MnGa2 intermetallic in P-1, #2
functional: r2SCAN+rVV10
mean atomic volume: 15 Å3/atom